{"formula": "monoclinic Bi₂Sr₂O₅", "sg": "P2₁/c", "case": "at T = 300 K", "xc": "DFT-r2SCAN", "lattice thermal conductivity [W/m·K]": 1.6, "isotopically pure lattice thermal conductivity [W/m·K]": 1.6, "polycrystalline lattice thermal conductivity (100 nm grain size) [W/m·K]": 1.3, "lattice component of thermal diffusivity [mm²/s]": 0.76, "constant-volume heat capacity [MJ/(m³ K)]": 2.09, "anharmonic phonon line width in % of frequency (heat-capacity-weighted average)": 5.2}
{"formula": "Ca2Ag3RuO6", "sg": "C2/m", "case": "at 300 K", "xc": "DFT-r2SCAN", "lattice contribution to the thermal conductivity parallel to a [W/m·K]": 5.6, "b-direction phonon thermal conductivity kph [W/m·K]": 5.5, "phonon thermal conductivity parallel to c [W/m·K]": 9.1}
{"formula": "monoclinic BaSb₂S₄", "sg": "P2₁/c", "case": "at T = 300 K", "xc": "r2SCAN+rVV10", "lattice contribution to the thermal conductivity parallel to a [W/m·K]": 0.82, "b-direction phonon thermal conductivity kph [W/m·K]": 0.66, "phonon thermal conductivity parallel to c [W/m·K]": 0.58}
{"formula": "orthorhombic SrFe₃P₃O₁₂", "sg": "Imma", "case": "at T = 600 K", "xc": "r2SCAN+U", "lattice thermal conductivity [W/m·K]": 2.0, "isotopically pure lattice thermal conductivity [W/m·K]": 2.0, "polycrystalline lattice thermal conductivity (100 nm grain size) [W/m·K]": 1.7, "lattice component of thermal diffusivity [mm²/s]": 0.67, "constant-volume heat capacity [MJ/(m³ K)]": 2.99, "anharmonic phonon line width in % of frequency (heat-capacity-weighted average)": 3.8}
{"formula": "Y2CrSbO7", "sg": "Imma", "case": "at 300 K", "xc": "r2SCAN+U", "lattice thermal conductivity [W/m·K]": 3.8, "isotopically pure lattice thermal conductivity [W/m·K]": 3.8, "polycrystalline lattice thermal conductivity (100 nm grain size) [W/m·K]": 2.8, "lattice component of thermal diffusivity [mm²/s]": 1.5, "constant-volume heat capacity [MJ/(m³ K)]": 2.60, "anharmonic phonon line width in % of frequency (heat-capacity-weighted average)": 3.3}
{"formula": "Mg2SeBr2", "sg": "R-3m", "case": "at 300 K", "xc": "r2SCAN+rVV10", "lattice thermal conductivity [W/m·K]": 3.6, "isotopically pure lattice thermal conductivity [W/m·K]": 3.7, "polycrystalline lattice thermal conductivity (100 nm grain size) [W/m·K]": 2.8, "lattice component of thermal diffusivity [mm²/s]": 2.2, "constant-volume heat capacity [MJ/(m³ K)]": 1.63, "anharmonic phonon line width in % of frequency (heat-capacity-weighted average)": 3.6}
{"formula": "hexagonal WFe₂Ba₃O₉", "sg": "P6₃mc", "case": "at T = 600 K", "xc": "r2SCAN+U", "lattice contribution to the thermal conductivity parallel to a [W/m·K]": 1.7, "b-direction phonon thermal conductivity kph [W/m·K]": 1.7, "phonon thermal conductivity parallel to c [W/m·K]": 1.7}
{"formula": "monoclinic PdTl₂Rb₂O₆", "sg": "C2/m", "case": "at T = 600 K", "xc": "DFT-r2SCAN", "lattice contribution to the thermal conductivity parallel to a [W/m·K]": 1.8, "b-direction phonon thermal conductivity kph [W/m·K]": 1.6, "phonon thermal conductivity parallel to c [W/m·K]": 1.0}
{"formula": "rhombohedral GaMn", "sg": "R-3m", "case": "at T = 300 K", "xc": "DFT-r2SCAN", "remark": "metallic, and in good metals electrons carry most of the heat; the lattice part leaves out scattering by electrons, so may be too high", "lattice contribution to the thermal conductivity parallel to a [W/m·K]": 1.5, "b-direction phonon thermal conductivity kph [W/m·K]": 1.5, "phonon thermal conductivity parallel to c [W/m·K]": 1.7}
{"formula": "YOF", "sg": "P21/c", "case": "at 600 K", "xc": "DFT-r2SCAN", "lattice contribution to the thermal conductivity parallel to a [W/m·K]": 2.7, "b-direction phonon thermal conductivity kph [W/m·K]": 3.5, "phonon thermal conductivity parallel to c [W/m·K]": 4.6}
{"formula": "trigonal SrGeIrO₆", "sg": "P-31c", "case": "at T = 600 K", "xc": "DFT-r2SCAN", "lattice thermal conductivity [W/m·K]": 3.4, "isotopically pure lattice thermal conductivity [W/m·K]": 3.4, "polycrystalline lattice thermal conductivity (100 nm grain size) [W/m·K]": 2.7, "lattice component of thermal diffusivity [mm²/s]": 1.2, "constant-volume heat capacity [MJ/(m³ K)]": 2.84, "anharmonic phonon line width in % of frequency (heat-capacity-weighted average)": 3.0}
{"formula": "orthorhombic SnAl₄O₇", "sg": "Pmn2₁", "case": "at T = 300 K", "xc": "DFT-r2SCAN", "lattice thermal conductivity [W/m·K]": 8.0, "isotopically pure lattice thermal conductivity [W/m·K]": 8.1, "polycrystalline lattice thermal conductivity (100 nm grain size) [W/m·K]": 4.5, "lattice component of thermal diffusivity [mm²/s]": 3.9, "constant-volume heat capacity [MJ/(m³ K)]": 2.06, "anharmonic phonon line width in % of frequency (heat-capacity-weighted average)": 1.0}
{"formula": "cubic Nb₃Te", "sg": "Pm-3n", "case": "at T = 600 K", "xc": "DFT-r2SCAN", "remark": "metallic, and in good metals electrons carry most of the heat; by r2SCAN, their part is 22 W/(m K) at 300 K; the lattice part leaves out scattering by electrons, so may be too high", "lattice thermal conductivity [W/m·K]": 9.8, "isotopically pure lattice thermal conductivity [W/m·K]": 9.9, "polycrystalline lattice thermal conductivity (100 nm grain size) [W/m·K]": 7.9, "lattice component of thermal diffusivity [mm²/s]": 4.4, "constant-volume heat capacity [MJ/(m³ K)]": 2.23, "anharmonic phonon line width in % of frequency (heat-capacity-weighted average)": 0.65}
{"formula": "paramontroseite VO₂", "sg": "Pnma", "case": "at T = 600 K", "xc": "r2SCAN+U", "lattice thermal conductivity [W/m·K]": 5.7, "isotopically pure lattice thermal conductivity [W/m·K]": 5.7, "polycrystalline lattice thermal conductivity (100 nm grain size) [W/m·K]": 4.5, "lattice component of thermal diffusivity [mm²/s]": 1.6, "constant-volume heat capacity [MJ/(m³ K)]": 3.52, "anharmonic phonon line width in % of frequency (heat-capacity-weighted average)": 5.6}
{"formula": "monoclinic PrKSiSe₄", "sg": "P2₁", "case": "at T = 300 K", "xc": "r2SCAN+rVV10", "lattice contribution to the thermal conductivity parallel to a [W/m·K]": 0.84, "b-direction phonon thermal conductivity kph [W/m·K]": 0.83, "phonon thermal conductivity parallel to c [W/m·K]": 0.47}
{"formula": "hexagonal LiBC", "sg": "P6₃/mmc", "case": "at T = 300 K", "xc": "DFT-r2SCAN", "lattice contribution to the thermal conductivity parallel to a [W/m·K]": 130, "b-direction phonon thermal conductivity kph [W/m·K]": 130, "phonon thermal conductivity parallel to c [W/m·K]": 27}
{"formula": "monoclinic Cr₅KS₈", "sg": "C2/m", "case": "at T = 600 K", "xc": "DFT-r2SCAN", "lattice thermal conductivity [W/m·K]": 2.0, "isotopically pure lattice thermal conductivity [W/m·K]": 2.0, "polycrystalline lattice thermal conductivity (100 nm grain size) [W/m·K]": 1.8, "lattice component of thermal diffusivity [mm²/s]": 0.93, "constant-volume heat capacity [MJ/(m³ K)]": 2.16, "anharmonic phonon line width in % of frequency (heat-capacity-weighted average)": 4.1}
{"formula": "monoclinic YKP₄O₁₂", "sg": "C2/c", "case": "at T = 300 K", "xc": "DFT-r2SCAN", "lattice contribution to the thermal conductivity parallel to a [W/m·K]": 1.4, "b-direction phonon thermal conductivity kph [W/m·K]": 1.3, "phonon thermal conductivity parallel to c [W/m·K]": 1.3}
{"formula": "orthorhombic ZnMg₂F₆", "sg": "Pnnm", "case": "at T = 300 K", "xc": "DFT-r2SCAN", "lattice thermal conductivity [W/m·K]": 6.8, "isotopically pure lattice thermal conductivity [W/m·K]": 6.9, "polycrystalline lattice thermal conductivity (100 nm grain size) [W/m·K]": 5.0, "lattice component of thermal diffusivity [mm²/s]": 2.3, "constant-volume heat capacity [MJ/(m³ K)]": 2.98, "anharmonic phonon line width in % of frequency (heat-capacity-weighted average)": 2.0}
{"formula": "CoGeTe3", "sg": "R-3", "case": "at 300 K", "xc": "r2SCAN+rVV10", "lattice contribution to the thermal conductivity parallel to a [W/m·K]": 15, "b-direction phonon thermal conductivity kph [W/m·K]": 15, "phonon thermal conductivity parallel to c [W/m·K]": 1.6}
{"formula": "ZnMnTeO6", "sg": "P-31c", "case": "at 600 K", "xc": "r2SCAN+U", "lattice contribution to the thermal conductivity parallel to a [W/m·K]": 4.7, "b-direction phonon thermal conductivity kph [W/m·K]": 4.7, "phonon thermal conductivity parallel to c [W/m·K]": 2.6}
{"formula": "rhombohedral ScLaBa₃S₆", "sg": "R-3c", "case": "at T = 300 K", "xc": "r2SCAN+rVV10", "lattice contribution to the thermal conductivity parallel to a [W/m·K]": 1.8, "b-direction phonon thermal conductivity kph [W/m·K]": 1.8, "phonon thermal conductivity parallel to c [W/m·K]": 2.6}
{"formula": "Zr3Ni4Bi2Sb2", "sg": "I-42m", "case": "at 300 K", "xc": "DFT-r2SCAN", "lattice thermal conductivity [W/m·K]": 6.2, "isotopically pure lattice thermal conductivity [W/m·K]": 6.3, "polycrystalline lattice thermal conductivity (100 nm grain size) [W/m·K]": 3.4, "lattice component of thermal diffusivity [mm²/s]": 3.3, "constant-volume heat capacity [MJ/(m³ K)]": 1.88, "anharmonic phonon line width in % of frequency (heat-capacity-weighted average)": 0.72}
{"formula": "rhombohedral Ba₇NbB₆O₁₈", "sg": "R-3", "case": "at T = 300 K", "xc": "DFT-r2SCAN", "lattice thermal conductivity [W/m·K]": 1.0, "isotopically pure lattice thermal conductivity [W/m·K]": 1.0, "polycrystalline lattice thermal conductivity (100 nm grain size) [W/m·K]": 0.94, "lattice component of thermal diffusivity [mm²/s]": 0.54, "constant-volume heat capacity [MJ/(m³ K)]": 1.95, "anharmonic phonon line width in % of frequency (heat-capacity-weighted average)": 4.0}
{"formula": "sodalite-type Li₄Be₃As₃O₁₂Cl", "case": "at T = 600 K", "xc": "DFT-r2SCAN", "lattice thermal conductivity [W/m·K]": 6.1, "isotopically pure lattice thermal conductivity [W/m·K]": 6.2, "polycrystalline lattice thermal conductivity (100 nm grain size) [W/m·K]": 3.8, "lattice component of thermal diffusivity [mm²/s]": 2.0, "constant-volume heat capacity [MJ/(m³ K)]": 3.02, "anharmonic phonon line width in % of frequency (heat-capacity-weighted average)": 2.8}
{"formula": "hexagonal AlNiY₃S₇", "sg": "P6₃", "case": "at T = 600 K", "xc": "DFT-r2SCAN", "lattice contribution to the thermal conductivity parallel to a [W/m·K]": 0.96, "b-direction phonon thermal conductivity kph [W/m·K]": 0.96, "phonon thermal conductivity parallel to c [W/m·K]": 1.5}
{"formula": "CuAl5Se8", "sg": "F-43m", "case": "at 600 K", "xc": "DFT-r2SCAN", "lattice thermal conductivity [W/m·K]": 2.8, "isotopically pure lattice thermal conductivity [W/m·K]": 2.8, "polycrystalline lattice thermal conductivity (100 nm grain size) [W/m·K]": 2.0, "lattice component of thermal diffusivity [mm²/s]": 1.5, "constant-volume heat capacity [MJ/(m³ K)]": 1.94, "anharmonic phonon line width in % of frequency (heat-capacity-weighted average)": 4.8}
{"formula": "Ba7Ti2Ta4O21", "sg": "R-3m", "case": "at 600 K", "xc": "DFT-r2SCAN", "lattice contribution to the thermal conductivity parallel to a [W/m·K]": 2.2, "b-direction phonon thermal conductivity kph [W/m·K]": 2.2, "phonon thermal conductivity parallel to c [W/m·K]": 1.7}
{"formula": "orthorhombic PdLi₂O₂", "sg": "Immm", "case": "at T = 600 K", "xc": "DFT-r2SCAN", "lattice contribution to the thermal conductivity parallel to a [W/m·K]": 16, "b-direction phonon thermal conductivity kph [W/m·K]": 5.7, "phonon thermal conductivity parallel to c [W/m·K]": 6.8}
{"formula": "YIn(PO4)2", "sg": "I-4m2", "case": "at 600 K", "xc": "DFT-r2SCAN", "lattice thermal conductivity [W/m·K]": 3.7, "isotopically pure lattice thermal conductivity [W/m·K]": 3.7, "polycrystalline lattice thermal conductivity (100 nm grain size) [W/m·K]": 3.1, "lattice component of thermal diffusivity [mm²/s]": 1.2, "constant-volume heat capacity [MJ/(m³ K)]": 3.13, "anharmonic phonon line width in % of frequency (heat-capacity-weighted average)": 3.3}
{"formula": "tetragonal AlFeMgO₄", "sg": "P4₁22", "case": "at T = 600 K", "xc": "r2SCAN+U", "lattice contribution to the thermal conductivity parallel to a [W/m·K]": 8.9, "b-direction phonon thermal conductivity kph [W/m·K]": 8.9, "phonon thermal conductivity parallel to c [W/m·K]": 10}
{"formula": "orthorhombic BeZnS₂", "sg": "Pmn2₁", "case": "at T = 300 K", "xc": "DFT-r2SCAN", "lattice contribution to the thermal conductivity parallel to a [W/m·K]": 24, "b-direction phonon thermal conductivity kph [W/m·K]": 18, "phonon thermal conductivity parallel to c [W/m·K]": 18}